Calculated properties

Q: What does r2SCAN+rVV10 give for a film of hexagonal WN(10-10) on hexagonal LaGa2(10-12)?
A: The separation work is 2.07 J m⁻², the shortest interatomic distance across the interface is 2.36 angstrom and the work function of WN minus that of LaGa2 is 2.44 eV.

Q: What does r2SCAN+rVV10 with HSE06 band edges give for the rock-salt TbN(100)/TiO2(100) (P4_2/mnm) interface (remark: 4f levels left out)?
A: The hole barrier from TbN into TiO2 is 3.02 eV and the electron barrier from TiO2 into TbN is 0.376 eV.

Task: estimate the HSE06 + spin-orbit coupling result for GaAs/Al0.3125Ga0.6875As0.6875P0.3125, pseudomorphic on GaAs(001).
Answer: electron barrier from GaAs into Al0.3125Ga0.6875As0.6875P0.3125 0.295 eV, hole barrier from GaAs into Al0.3125Ga0.6875As0.6875P0.3125 0.272 eV, calculated energy gap of GaAs 1.30 eV and calculated energy gap of Al0.3125Ga0.6875As0.6875P0.3125 1.87 eV

Task: estimate the HSE result for wurtzite AlN.
Answer: minimum vertical separation between the two lowest conduction bands near the CBM (HSE06, up to 5 eV) 2.51 eV

Task: estimate the r2SCAN+rVV10 result for a film of A15 Cr3Si(110) on orthorhombic MoO3(100).
Answer: shortest interatomic distance across the interface 1.79 angstrom and interface dipole potential -2.32 eV

Q: What does r2SCAN+rVV10 with HSE06 band edges give for Ni(111) on ZnTiO3(0001) (ilmenite structure)?
A: The n-type Schottky barrier height is 2.03 eV.

Task: estimate the r2SCAN+rVV10 with HSE06 band edges result for F-43m CuBr(110) on P42/mnm SnO2(100).
Answer: hole barrier from CuBr into SnO2 2.32 eV and electron barrier from SnO2 into CuBr 1.66 eV

Task: estimate the HSE06 + spin-orbit coupling result for In0.0625Al0.3125Ga0.625Sb/In0.3125Al0.3125Ga0.375Sb, pseudomorphic on In0.3125Ga0.6875Sb(001).
Answer: electron barrier from In0.0625Al0.3125Ga0.625Sb into In0.3125Al0.3125Ga0.375Sb -0.0103 eV, hole barrier from In0.0625Al0.3125Ga0.625Sb into In0.3125Al0.3125Ga0.375Sb 0.0281 eV, calculated energy gap of In0.0625Al0.3125Ga0.625Sb 0.733 eV and calculated energy gap of In0.3125Al0.3125Ga0.375Sb 0.750 eV

Task: estimate the r2SCAN+rVV10 with HSE06 band edges result for R-3 CaPdF6(10-11) on C2/m Lu2Si2O7(110).
Answer: hole barrier from CaPdF6 into Lu2Si2O7 -1.98 eV and electron barrier from Lu2Si2O7 into CaPdF6 -4.27 eV

Task: estimate the r2SCAN+rVV10 result for a film of CaFe2O4-type SrIn2O4(001) on tetragonal Ga2AsP(100) [zincblende (110)].
Answer: separation work 1.15 J m⁻², shortest interatomic distance across the interface 1.66 angstrom and interface dipole potential -0.750 eV

Task: estimate the r2SCAN+rVV10 result for P21/c Ba3P14(011) on Pnma Ca2GeO4(100).
Answer: separation work 0.462 J m⁻², shortest interatomic distance across the interface 2.66 angstrom and interface dipole potential 0.895 eV

Task: estimate the r2SCAN+rVV10 result for a film of orthorhombic PtSi(100) on trigonal Pd3P2S8(0001).
Answer: shortest interatomic distance across the interface 2.12 angstrom and interface dipole potential 0.00985 eV

Task: estimate the r2SCAN+rVV10 result for a film of orthorhombic MgB4(001) on orthorhombic PdF4(010).
Answer: shortest interatomic distance across the interface 1.40 angstrom

Q: What does r2SCAN+rVV10 give for a film of fcc Cu(110) on cubic RbCaF3(110) (remark: this method failed a lab check: work of separation)?
A: The separation work is 0.775 J m⁻².

Q: What does r2SCAN+rVV10 give for Cu(001) on an anatase-type TiO2(101) substrate?
A: The interfacial distance is 1.76 angstrom.

Task: estimate the derived from HSE06 and from an estimate of the branch point (r2SCAN) result for Cd5SeS4 (No. 82).
Answer: shifted branch-point energy relative to the valence band maximum 1.722 eV